| compound | symmetry | functional | result |
|---|---|---|---|
| SrSb2Te4 | Cmcm | r²SCAN+rVV10 shifted to the HSE06 gap | refractive index at 589 nm (along a) 4.24; refractive index at 589 nm (along b) 4.40; refractive index at 589 nm (along c) 6.37 |
| CuNiPdSb | F-43m | DFT-r2SCAN | absorption of a small sphere in water (400 to 700 nm) 19 μm²/μm³; absorption of a small sphere in water (700 to 1350 nm) 10 μm²/μm³ |
| ErHO | F-43m | r²SCAN shifted to the HSE06 gap | onset of direct absorption at 10 per μm 5.57 eV; direct absorption at 589 nm 0.00 per μm; efficiency of an ideal solar cell 0.5 μm thick by direct absorption 0.0 % |
| CoGa5Zr | P4/mmm | DFT-r2SCAN | wavelength (dip in reflectance) 580 nm; reflectance (dip in reflectance) 46 % |
| Y5ScIn3 | P-62m | DFT-r2SCAN | net moment 0.3 μB per atom |
| NbP (niobium phosphide) | P-6m2 | DFT-r2SCAN | mean Bader charge (Nb) 1.23 e; mean Bader charge (P) -1.23 e |
| Na3Pm2YSe6 | C2/m | r²SCAN+rVV10 | electron mass (along a) 0.45 m_e; electron mass (along b) 0.45 m_e; electron mass (normal to the ab plane) 0.64 m_e |
| AgPd3Te | P21/m | DFT-r2SCAN | colour CIELAB (L*) 79; colour CIELAB (a*) 0.00; colour CIELAB (b*) 7; colour CIELAB (C*) 7 |